Calculated properties

formula  symmetry  functional  result
La2ZnPdO6  P21/c  r²SCAN  valence-band hole effective mass at an angle of 12° to a 2.6 m₀; hole effective mass along b 2.9 m₀; hole effective mass mh* at 12° from the (001) normal 5.1 m₀
SrCa2WN4  Pbca  r²SCAN  hole effective mass along b 5.4 m₀; hole effective mass along [001] 6.6 m₀; hole effective mass along the a axis 7.4 m₀
V3SBr7  Cm  r2SCAN+U+rVV10  effective mass of holes at an angle of 15° to [10−1] 3.0 m₀; effective mass of holes at an angle of 25° to [101] 5.1 m₀; hole effective mass along b 13 m₀
Rb2MoO3(SeO3)  Pnma  r²SCAN  hole effective mass along the a axis 11 m₀; hole effective mass along b 24 m₀
C18H22N2O6  C2  r2SCAN+rVV10  hole effective mass along b 2.5 m₀; hole effective mass along the a axis 3.3 m₀; out-of-plane hole effective mass (⊥ ab) 20 m₀
BaCuBSe3  C2/m  r2SCAN+rVV10  hole effective mass along b 0.28 m₀; effective mass of holes at an angle of 23° to [101] 1.5 m₀; effective mass of holes in the [10−1] direction 6.3 m₀
K2NiF4-type Ca2SiO4  I4/mmm  r²SCAN  effective hole mass parallel to the ab plane 0.90 m₀; hole effective mass along [001] 5.3 m₀
CdBr2·2H2O  C2/m  r2SCAN+rVV10  hole effective mass mh* at 26° from [001] 0.71 m₀; effective mass of holes at an angle of 5° to [101] 1.2 m₀
K2NiVS4  Fddd  r2SCAN+rVV10  hole effective mass along the a axis 2.4 m₀; hole effective mass along b 13 m₀
NaSr3OsO6  R-3c  r²SCAN  effective hole mass parallel to the ab plane 8.1 m₀; hole effective mass along [001] 9.9 m₀
CsAc(CO3)2  C2/c  r²SCAN  hole effective mass mh* at 2° from [001] 4.0 m₀; effective mass of holes at 2° to the bc-plane normal 24 m₀; hole effective mass along b 27 m₀
MgSnMoO6  P42nm  r²SCAN  effective hole mass parallel to the ab plane 1.8 m₀; hole effective mass along [001] 2.4 m₀
PmSeCl  P21/m  r2SCAN+rVV10  hole effective mass along the a axis 0.23 m₀; hole effective mass along b 0.62 m₀
Cd2GeTe4  I-4  r2SCAN+rVV10  effective hole mass parallel to the ab plane 0.45 m₀; hole effective mass along [001] 0.51 m₀
K3HCl2  P-3m1  r2SCAN+rVV10  effective hole mass parallel to the ab plane 4.1 m₀
NdBrF2  R-3m  r2SCAN+rVV10  effective hole mass parallel to the ab plane 1.9 m₀
GaNb3(PO4)6  R3  r²SCAN  effective hole mass parallel to the ab plane 11 m₀; hole effective mass along [001] 8.7 m₀
CsNaMoBr6  P312  r2SCAN+U+rVV10  effective hole mass parallel to the ab plane 4.3 m₀; hole effective mass along [001] 5.4 m₀
C13H6O4S5  Cm  r2SCAN+rVV10  hole effective mass mh* at 5° from the (001) normal 1.9 m₀; valence-band hole effective mass at an angle of 5° to a 7.3 m₀
Hf(CN2)2  Pbcn  r²SCAN  hole effective mass along the a axis 0.67 m₀; hole effective mass along b 1.4 m₀; hole effective mass along [001] 7.0 m₀
Ba3Fe2HfO8  P-3m1  r2SCAN+U  effective hole mass parallel to the ab plane 30 m₀; hole effective mass along [001] 2.5 m₀
BaGa2I4  C2/m  r2SCAN+rVV10  effective mass of holes at an angle of 22° to [10−1] 0.79 m₀; effective mass of holes at an angle of 22° to [101] 2.7 m₀; hole effective mass along b 3.5 m₀
Sr3MnN3  Cmcm  r²SCAN  hole effective mass along [001] 0.79 m₀; hole effective mass along the a axis 1.1 m₀; hole effective mass along b 12 m₀
NH4F  P63mc  r2SCAN+rVV10  effective hole mass parallel to the ab plane 15 m₀; hole effective mass along [001] 6.2 m₀